Calculated properties

formula  space group  case  method  remark  result
CoFe  Pm3̄m  under (110)[11̄1] shear, all other stress components relaxed  PBEsol  -  distance between the Co-Co neighbours that the load stretches most (at 16.2% shear strain) 3.089 Å; distance between the Co-Co neighbours that the load stretches most (at 17.5% shear strain) 3.116 Å; distance between the Co-Co neighbours that the load stretches most (at 19.2% shear strain) 3.155 Å; distance between the Co-Co neighbours that the load stretches most (at 21% shear strain) 3.198 Å
reaction Rh(C2H4)2(acac)* → Rh(CH3C(O)CHC(CH2)O)(C2H4)2* + H* on Rh(100)  -  acac: acetylacetonate  optB88-vdW//rev-vdW-DF2  the same calculation in rev-vdW-DF2 missed its lab check  activation barrier from the adsorbed reactant 0.63 eV; energy of the transition state relative to the gas-phase reactant -2.34 eV
reaction Al(Me-amd)(CH3)* → Al(CH3)* + Me-amd* on Al/Cu-terminated η2-CuAl(001) (axes b < c < a)  -  Me-amd: N,N'-dimethylacetamidinate  optB88-vdW//rev-vdW-DF2  the same calculation in rev-vdW-DF2 missed its lab check; the saddle has no imaginary mode on a rigid slab  activation barrier from the adsorbed reactant 1.04 eV
a-InGaZnO (In:Ga:Zn = 5:1:3)  -  In atom (bonded to 4 O; 3.06 Å from the defect) at interstitial H (charge +1; as a hydroxyl; nearest metals In at 2.5 Å, Ga at 2.5 Å, Zn at 2.9 Å, In at 2.9 Å and In at 3.1 Å)  r2SCAN  not checked against measurements; a learned potential made the glass; includes a lasting rearrangement of the glass; without the cell's charged background, about 0.2 eV higher per unit of positive charge; with the core hole its sign may differ  initial-state In 1s binding-energy shift (relative to its element's mean in the defect-free film) 0.03 eV; initial-state In 1s binding-energy shift (relative to the same atom without the defect) -0.06 eV
baddeleyite-type HfO₂  -  complex formed by a N dopant on an O site and a N dopant on an O site, first O site 3-coordinate by Hf, mean 2.08 Å, second O site 3-coordinate by Hf, mean 2.08 Å, spin-only moments 1 μB (charge +1) and 0 μB (charge 0)  r2SCAN + one-dimensional multiphonon theory with HSE06 coupling  it has rearranged away from the named sites; one charge is never the lowest (negative U); the host also self-traps holes; from an extrapolated curve; depends on where the coupling is taken; such values missed their lab check badly, and real capture can be far faster  direct multiphonon capture cross-section at 300 K (hole capture at charge 0) 3.3e-16 cm²
BN  P6₃mc  WZ, (0001)[11̄00] shear loading, other σij = 0  r2SCAN  -  volume change (at 1.4% shear strain) 0.0 %; volume change (at 3.5% shear strain) 0.0 %; volume change (at 7% shear strain) 0.1 %; volume change (at 10.5% shear strain) 0.2 %; volume change (at 14% shear strain) 0.4 %; volume change (at 17.5% shear strain) 0.6 %
a-InGaZnO (In:Ga:Zn = 1:1:4)  -  Zn atom (bonded to 4 O; 3.37 Å from the defect) at interstitial H (charge -1; as a hydroxyl; nearest metals Zn at 2.5 Å, Zn at 2.5 Å, Zn at 2.5 Å, Zn at 2.8 Å and Ga at 3.2 Å)  HSE06 on r2SCAN geometries  such values missed their lab check; a learned potential made the glass; it may ionize in a larger cell; metals trap two of the electrons, and in HSE06 such forms are almost never as stable as charge +1; the sign means little, as η is near 1  quadrupole coupling C_Q of ⁶⁷Zn -22.5 MHz
first intermediate in the aqueous cleavage of the Si-O bond of Si(OH)3-OC(O)CH3 (a cluster model of deposited SiO2) by HF  -  3 further explicit waters, etchant at 1 mol/L, associative path; at this point: adduct  ωB97M-V/SMD//B3LYP-D4  -  Si-O Wiberg bond order (bond to the leaving group) 0.39; intrinsic atomic orbital charge on the central Si 1.92 e; intrinsic atomic orbital charge on the leaving O -0.57 e; Si-F Wiberg bond order (new bond) 0.52
zinc-blende GaP  F-43m  Cr on Ga's site, charge -1, 4 unpaired electrons, no free-carrier scattering  PBEsol (partly with r2SCAN force constants) + T-matrix and Boltzmann transport  the same calculation in r2SCAN missed its lab check on dopants that give free carriers; the defect's scattering is probably a little low; leaves out scattering by the defect's spin or reorientation; rough, as its electronic state depends on the k-points; sensitive to a small gap between the defect's levels  lattice thermal conductivity at 300 K (1e17 defects/cm³) 95.1 W/(m K); lattice thermal conductivity at 300 K (1e18 defects/cm³) 84.3 W/(m K); lattice thermal conductivity at 300 K (1e19 defects/cm³) 52.8 W/(m K); lattice thermal conductivity at 300 K (1e20 defects/cm³) 21.0 W/(m K); lattice thermal conductivity at 300 K (1e21 defects/cm³) 6.51 W/(m K)
deposition reaction MoF₆ + 2 SiCl₄ + 7 H₂ → MoSi₂ + 8 HCl + 6 HF (solid MoSi₂, all other species gaseous)  -  -  rev-vdW-DF2  this method missed its lab check, putting depositions too far uphill  electronic reaction energy 5.94 eV; reaction free energy with each gas at 1 bar (200 °C) 3.20 eV; reaction free energy with each gas at 1 bar (300 °C) 2.55 eV; reaction free energy with each gas at 1 bar (400 °C) 1.91 eV
solid Sc(C11H20NO2)3 (C11H20NO2 has SMILES COCCN=C(C)C=C([O-])C(C)(C)C)  -  molecular solid, space group: P1̄, formula units per primitive cell: 2, packing: hypothetical, from the Er analog  r2SCAN+rVV10//rev-vdW-DF2  the same calculation in rev-vdW-DF2 missed its lab check on differences between like compounds  static sublimation energy (no vibrations) 189.3 kJ/mol; sublimation enthalpy at 298 K (estimated as the static energy minus 2RT) 184.4 kJ/mol
alpha-Al2O3  R-3c  La on Al's site next to Zr on Al's site, charge -1, spin 1, about C1 symmetry, nucleus: Zr with 6 O at 2.08 to 2.24 Å, part of the defect and with the most spin  DD-PBE0 on HSE06 geometries  -  net spin on the atom (in its Voronoi cell) 1.127 electrons
surface reaction Al(CH₃)₂ClI* → Al(CH₃)₂Cl* + I* on aluminum-terminated D023-ZrAl₃(110)  -  -  r2SCAN+rVV10//rev-vdW-DF2  the same calculation in rev-vdW-DF2 missed its lab check; the saddle is mainly another motion than the bond's breaking  activation barrier from the adsorbed reactant 0.43 eV
a-InGaZnO (In:Ga:Zn = 2:1:3)  -  Ga atom (bonded to 4 O at 1.81 to 1.85 Å), quenched, defect-free, sample ID 4  r2SCAN with semicore states  such values missed their lab check; a learned potential made the glass  quadrupole coupling C_Q of ⁷¹Ga 15.3 MHz
zinc-blende InP  -  complex formed by a P-on-In antisite and a C dopant on a P site, charge -1, C3v symmetry, local vibrational mode: the highest of 6, mainly a stretch of P-C  r2SCAN  -  isotope shift of the harmonic wavenumber (¹³C in place of ¹²C at the defect's C) -23.6 cm-1
CoSn  P6/mmm  glide on (011̄0) with slip vector 1/3[21̄1̄0], glide plane in the 1.51 Å interlayer gap  r2SCAN  not checked against measurements; an electronic state is unsure  greatest restoring stress (relaxed only along the normal) 13.07 GPa
tetragonal OSn  -  complex formed by interstitial H and interstitial H, charge 0, C4v symmetry, local vibrational mode: the 3rd highest of 3, mainly a rattling of the whole H2 molecule, 2-fold degenerate  RPBE at r2SCAN's lattice  -  harmonic wavenumber 569 cm-1
InGaZnO4 (R3m) with Sb on 25% of the Zn sites (3.1×10²¹ cm⁻³)  -  crystal with Ga and Zn in separate layers, periodic array of neutral dopants, at the undoped r2SCAN lattice, site symmetry 1, no spin-orbit coupling  r2SCAN  not checked against measurements; the host is distorted throughout the cell; another form is close in energy, and other methods may prefer it  Fermi level above the conduction band edge (undoped host with as many electrons in jellium) 1.997 eV
CW  P6̄m2  Cd dopant on a C site, chemical potentials bounded by the elemental phases or spontaneous vacancy formation, competing compounds not considered  PBEsol on r2SCAN geometries  not checked against measurements  solution energy (W-rich, Cd from bulk Cd) 10.52 eV; solution energy (C-rich, Cd from bulk Cd) 11.01 eV
GaInO₄Zn  P2/m  interstitial N, Ga and Zn arranged in rows, 0 charge state, total spin 1/2, symmetry close to Cs  r2SCAN on HSE06 geometries  -  net spin on all the Ga atoms 0.00 electrons; net spin on all the In atoms 0.02 electrons; net spin on all the N atoms 0.74 electrons; net spin on all the O atoms 0.24 electrons; net spin on all the Zn atoms 0.00 electrons
β-Si3N4(10-10) with 4.5 NH2 and 4.5 NH per nm²  -  etch step (*N)SiF3 + HF(g) + H2O(g) → *NH + H2O(g) + SiF4(g) (HF breaking the last Si-N back bond, with H2O as the proton's relay; once the site has reacted with 2 HF; the site also has a dative bond to *NH2), 1.32 nm² cell  transition-state theory on r2SCAN+rVV10  this method missed its lab check on barriers  log10 of the rate constant of crossing the barrier in s⁻¹ (from the adsorbed state, 25 °C) -4.8; log10 of the rate constant of crossing the barrier in s⁻¹ (from the adsorbed state, 250 °C) 2.6; log10 of the rate constant of crossing the barrier in s⁻¹ (from the adsorbed state, 600 °C) 6.4
anatase TiO2 (I41/amd) with F on 0.781% of the O sites (4.6×10²⁰ cm⁻³)  -  periodic array of neutral dopants, at the undoped r2SCAN lattice, no spin-orbit coupling  LAK on r2SCAN geometries  not checked against measurements  Fermi level above the conduction band edge (undoped host with as many electrons in rigid bands) 0.206 eV; density of states at the Fermi level (undoped host with as many electrons in rigid bands) 3.7e+21 per eV per cm³
reaction RuF₅(g) + SiH₃N(CH₃)₂(g) → Ru(N(CH₃)₂)F₄(g) + SiH₃F(g) (ligand exchange)  -  -  ωB97M-V on a saddle from the learned potential OrbMol-v2  not checked against measurements; DFT didn't confirm this saddle  transition-state electronic energy relative to the separated reactants (doublet path) -90.0 kJ/mol
bare Co(0001)  -  ordered monolayer of the carboxylic acid C11H5F17O2 (R-COOH → RCOO* + ½ H2, R = 1H,1H,2H,2H-perfluorodecyl)  rev-vdW-DF2  this kind of calculation missed its lab check  packing density with the lowest energy per molecule (out of 2.72, 3.17 and 3.81) 3.81 molecules/nm²
2H-AlN  -  complex formed by a vacant N site and an Y dopant on an Al site, charge +2, spin 1/2, about Cs symmetry, nucleus: N with 4 Al at 1.84 to 1.92 Å, 1.84 Å from the atom with the most spin, mean of 2 alike  PBEsol on HSE06 geometries  -  isotropic ¹⁴N hyperfine coupling a 6.96 MHz; axial ¹⁴N hyperfine coupling b (A∥ = a + 2b) 1.91 MHz; quadrupole coupling eQVzz/h of ¹⁴N 0.45 MHz; net spin on the atom (in its Voronoi cell) 0.038 electrons
reaction Ru(Me-amd)2(CO)2* → Ru(CH3NC(CH3)NCH2)(Me-amd)(CO)2* + H* on Al-terminated RuAl(100) precovered with 22.3 Ru per nm²  -  1.61 nm² cell, Me-amd: N,N'-dimethylacetamidinate  harmonic transition-state theory on RPBE//rev-vdW-DF2  the search may have missed a lower arrangement of the layer; may be too fast, as any rise to the separated fragments isn't counted  log10 of the reaction probability per collision from the gas (300 °C) 0.0
hydrogen outdiffusion at the molybdenum (100) surface  -  0–2.15 Å → surface step for the most weakly bound of 10.1 H nm⁻² (8/cell), between the most stable sites of each, other adatoms on the surface, no tunneling  rev-vdW-DF2 + harmonic transition-state theory  not checked against measurements; the saddle leads to a state with another adatom moved; almost no barrier, so only a formal rate  log10 of the rate constant in s⁻¹ (200 °C) 13.0; log10 of the rate constant in s⁻¹ (300 °C) 13.1; log10 of the rate constant in s⁻¹ (400 °C) 13.1
non-crystalline Ta₃N₅  -  reaction Ta-N + H2S → Ta-SH + H-N of one molecule with one Ta-N bond, one bond selected for low product energy, r = 1.94 Å, CN(attacked Ta) = 5 N, CN(leaving N) = 3 Ta, angles to the bond at the leaving atom 100° and 102°  PBE0-D3(BJ) on r2SCAN+rVV10 geometries  the same calculation in r2SCAN+rVV10 missed its lab check on reaction energies; a learned potential made the glass; other bonds change too; the search is unsure in glasses with a metal; the molecule falls apart with no barrier; the attacked bond doesn't fully break  reaction energy (from the free gas and the empty glass, negative if favourable) -0.75 eV
wurtzite GaN with As on 2.08% of the anion sites  -  stress-free, Ga48N47As cell, lowest unconstrained path found for polarization reversal in 48 formula units  r2SCAN  not checked against measurements  switching barrier 109.0 meV per formula unit
reaction TiCpCl2* → TiCpCl* + Cl* on Si/Ti-terminated Ti5Si3(0001)  -  -  harmonic transition-state theory on RPBE//rev-vdW-DF2  the program warned about an electronic state  log10 of the backward rate constant in s⁻¹ (300 °C, per site at unit coverages) 6.0
MoP  P6̄m2  Pt dopant on a P site  r2SCAN  -  Bader charge of Pt -0.89 e; magnetic moment of Pt 0 μB; relaxation volume 6.9 Å³; shortest Pt-Mo distance 2.57 Å; shortest Pt-P distance 3.08 Å
monoclinic ZrO2  P21/c  Sc on Zr's site next to Ta on Zr's site, charge +1, spin 1/2, about C1 symmetry, nucleus: Sc with 7 O at 2.06 to 2.27 Å, part of the defect, 2.14 Å from the atom with the most spin  r2SCAN on HSE06 geometries  not checked against measurements  quadrupole coupling eQVzz/h of ⁴⁵Sc -6.06 MHz